Formula	System	Functional	Remark	Mean E_ads per O from H2O(g) with release of H2(g), negative for exothermic adsorption [eV]
atomic O adlayer on the Si/Ti-terminated TiSi(210) surface	axes b < c < a, 5.1 O atoms/nm²	BEEF-vdW on rescaled rev-vdW-DF2 geometries	the same calculation in rev-vdW-DF2 missed its lab check on pure metals	-1.39